DFT results

rev-vdW-DF2 predicts that the band of the O-H stretch of hydrogen-bonded OH bonded to two Hf (one mode per cell) at the reacting site before the step O-H* + GaEt3 → O-GaEt2* + C2H6 on hydroxylated monoclinic HfO2(-111), with 2.3 terminal OH and 2.3 bridging OH per nm² (1.3 nm² cell) has a mean bond length ⟨r⟩ of the stretching bonds of 1.012 angstrom.
transition-state theory on r2SCAN+rVV10 gives the reaction SiH3* → SiH2* + H* (decomposition of an adsorbed fragment; the group's H moves to a surface N atom that is two bonds from its site, and its Si atom bonds to a surface In atom that is three or more bonds from its site) at two bonded surface atoms (In-H and N-SiH3) on InN (101̄0) surface, otherwise clean (1.61 nm² supercell) (remark: this method missed its lab check on barriers) a log10 of k in 1/s for the activated step at a temperature of 400 °C of 4.3, a log10 of k in 1/s for the activated step at a temperature of 550 °C of 5.9 and a log10 of k in 1/s for the activated step at a temperature of 700 °C of 6.9.